- monoclinic Hf4PtMg (C2/m, #12): LDA DOS within ~0.2 eV of E_F 0.657 states/eV per atom